Calculated properties

Co in P63/mmc, #194, A-B-A-B sequence of close-packed steps on the (0001)-oriented surface, stepped (0 1 -1 10) face without reconstruction, monolayer steps, 10.6 Å terrace width, two alternating step edges averaged
functional: RPBE on rescaled PBEsol geometries
remark: such dipoles came out smaller than the few measured ones
step dipole per period along the edge (positive values lower the work function): 0.177 D